DFT results

Crystal, Space group, System, Theory, Remark, Result
low-density a-InGaZnO4 model with ρ = 5.24 g·cm⁻³, -, "O atom (neighbours Ga at 1.81 Å (which has 4 O), In at 2.06 Å (5 O), In at 2.11 Å (6 O); 2.13 Å from the defect) at an O vacancy (charge +2; the missing O was bonded to 1 In, 1 Ga and 1 Zn; nearest metals Ga at 2.4 Å, In at 2.5 Å, Zn at 2.6 Å, Ga at 2.8 Å and Zn at 3.3 Å)", r2SCAN ΔSCF, "not checked against measurements; a learned potential made the glass; without the cell's charged background, about 0.2 eV higher per unit of positive charge", ΔBE(O 1s) relative to the O mean in the defect-free film 0.63 eV
β-Si3N4(0001) covered with NH2 (6.0 nm⁻²) and NH (6.0 nm⁻²), -, "band of the Si-N stretch of NH2 bonded to Si (3 modes per cell) at the reacting site before the step N-H* + Hf(OMe)4 → N-Hf(OMe)3* + MeOH, cell area 1.5 nm²", r2SCAN+rVV10, not checked against measurements, absolute IR intensity A per cell (E-field perpendicular to the surface) 65 km/mol
clean monoclinic HfO2(-111) surface, -, "C atom (in C3H9OSi; bonded to 3 H and Si; C-Si 1.88 Å) of reacted SiMe3(OH) (split into C3H9OSi (on Hf) and H (on O)), coverage = 0.76/nm2", r2SCAN+rVV10, other products may be lower, length of the shortest carbon–hydrogen bond 1.09 angstrom; largest bonded C–H distance 1.10 angstrom; z − z(top heavy atom of the adsorbate-free surface) 1.7 angstrom
wurtzite GaN with Ca on 16.7% of the cation sites and Zr on 16.7% of the cation sites, -, "(0001) film at +2% biaxial strain, one quasi-random Ga32Ca8Zr8N48 cell", r²SCAN, the same calculation in r2SCAN+rVV10 missed its lab check, "ε_∞,⊥ 6.04; extraordinary component of the high-frequency dielectric tensor, E ∥ c 6.07"
exchange reaction NbI5(g) + Al(CH3)2Cl(g) → NbClI4(g) + Al(CH3)2I(g), -, -, ωB97X-D3(BJ), -, "Nb-Cl bond length in the first product (bond formed by the reaction) 2.30 angstrom; Mayer bond order of the first product's new niobium–chlorine bond 1.17; Hirshfeld atomic charge of niobium in product 1 0.51 e; Al-I distance (new bond, second product) 2.47 angstrom; Mayer bond order of the new Al-I bond in the second product 1.13; Hirshfeld charge on Al in the second product 0.53 e"
perovskite (CaTiO3)_8 cell with Nd occupying 2 of the Ca positions and 1 more left vacant, -, "lowest-energy configuration found, zero stress, Pmm2, pseudocubic axes a ≤ b ≤ c", PBEsol, the same calculation in PBEsol on the r2SCAN+rVV10 structure missed its lab check, electronic contribution to the permittivity along a 5.94; ion-clamped dielectric constant along b 6.19; optical-frequency dielectric constant for E ∥ c 5.75
Ag, Fm-3m, "in shear on (111) along [-1-12], other stresses relaxed", r²SCAN, -, τ_true at shear strain γ = 1.4% 0.27 GPa; τ_true at shear strain γ = 3.5% 0.75 GPa; τ_true at shear strain γ = 7% 1.70 GPa; τ_true at shear strain γ = 10.5% 2.68 GPa
reaction MoCl4* → MoCl3* + Cl* on Si-terminated Mo3Si(110) precovered with 7.4 Cl per nm², -, surface cell area 1.35 nm², harmonic transition-state theory on rev-vdW-DF2, "this method missed its lab check on clean surfaces' barriers; the layer rearranges into a higher form than its reference, and a lower one may exist; may be too fast, as any rise to the separated fragments isn't counted", base-10 logarithm of the forward reaction rate constant in s⁻¹ at 200 °C 9.5; base-10 logarithm of the forward reaction rate constant in s⁻¹ at 300 °C 10.0; base-10 logarithm of the forward reaction rate constant in s⁻¹ at 400 °C 10.3